- ilmenite-type ZnGeO3 (R-3), Rh substituting for Zn, 1 in 8: PBEsol substitution energy 3.72 eV
- monoclinic CaY2Rh9 (C2/m), V(Rh) (q = 0) (site 1 of 3), 36-atom host supercell, chemical potentials taken from the elemental phases: PBEsol formation energy 1.97 eV
- monoclinic Sr3Cd2P4 (C2/m), (010) facet, 8.6 Å thin film: r2SCAN+D3(BJ)-ATM ionization energy 3.22 eV
- D022 VPd3 (I4/mmm), Mo(V), 20% Mo-doped: r²SCAN lattice constant a 3.859 Å, lattice constant c 7.822 Å, mean distance from the doped site to its 12 nearest neighbours 2.740 Å, change in volume per atom 0.664 %
- orthorhombic TiWCoPt (Pmmm), Ir(Pt), 1 out of 8: PBEsol density of states within about 0.4 eV of the Fermi level 0.895 states/eV per atom
- tetragonal La2Rh4AuAs3 (P-4m2), Rh(i) (q = 0), 30-atom host supercell, chemical potentials taken from the elemental phases: MS-B86bl (remark: doubtful: it includes the strain energy of another functional's geometry) formation energy 1.79 eV
- rhombohedral Mg4Au3Cu (R-3m), V(Au) (q = 0) (8-fold site), 32 atoms/cell: SOGGA density of states within about 0.4 eV of the Fermi level 0.292 states/eV per atom
- HfAgZn (P-62m), (10-10) surface, 13.4 Å film: BEEF-vdW density of states within about 0.2 eV of the Fermi level 0.776 states/eV per atom
- orthorhombic In3AsSSe2 (Pmn21), (100) facet, 10.3 Å thin film: HISS electron affinity 4.18 eV
- monoclinic Ti5VC2N4 (Cm), Hf(Ti) (site 4 of 5), 1 out of 15: r2SCAN+SOC density of states within about 0.4 eV of the Fermi level 0.364 states/eV per atom
- chalcopyrite MgSiP2 (I-42d), Rh(Si), 1 out of 10: PET-OMat-S (machine-learned potential) substitution energy 1.41 eV
- tetragonal Ti3Sn (I4/mmm), (100) facet, 6.0 Å thin film: r2SCAN+D3(BJ) density of states within about 0.2 eV of the Fermi level 1.213 states/eV per atom
- hexagonal Mn2BiTe (P-6m2), H(i) (q = 0), 32 atoms/cell: PBEsol density of states within about 0.4 eV of the Fermi level 0.782 states/eV per atom, spin polarisation near the Fermi level -44.70 %, net spin moment of the cell 54.54 μB, largest spin moment on one atom 3.487 μB
- TiSn3S2Se6, two-dimensional crystal: WC electron affinity 5.91 eV
- monoclinic Cs4BiSbO5 (Cm): optB88-vdW (remark: doubtful) electron effective mass 1.31 electron masses
- monoclinic GeTe2 (C2/c), (001) facet, 11.5 Å thin film: HSE06 (remark: doubtful: this k-mesh is coarse for a metal) ionization energy 5.83 eV